Calculated properties

| Formula | Case | Functional | Remark | log10 of the net rate per site in s⁻¹ at 150 °C, for this reaction in the absence of competing ones | log10 of the net rate per site in s⁻¹ at 250 °C, for this reaction in the absence of competing ones | log10 of the net rate per site in s⁻¹ at 350 °C, for this reaction in the absence of competing ones |
|---|---|---|---|---|---|---|
| non-crystalline SiO2 with 4.1 surface OH groups per square nanometer | reaction [C6H4N3]* + HfCp(NMe2)3 → NMe2* + [C6H4N3]Hf(C5H5)(NMe2)2 (HfCp(NMe2)3 = (cyclopentadienyl)tris(dimethylamido)hafnium) at a full inhibitor layer of benzotriazole (bound by benzotriazole + OH* → C6H4N3* + H2O; 2.1 per nm²), 1.45 nm² surface unit cell, gas-phase pressure of 10 Pa | transition-state theory on rev-vdW-DF2//r2SCAN+rVV10 | not checked against measurements; an unconfirmed saddle; one patch of a glass that a learned potential made; the separated products may be too high; the slab has a lower form; with estimated vibrations | -11.0 | -9.9 | -9.1 |